DFT results

* La2Rh4PdGe3 (P-4m2): DFT-r2SCAN interband ε2 (0.5 eV) 82, interband ε2 (0.75 eV) 43, interband ε2 (1 eV) 39, interband ε2 (1.25 eV) 31, interband ε2 (1.5 eV) 24, interband ε2 (2 eV) 19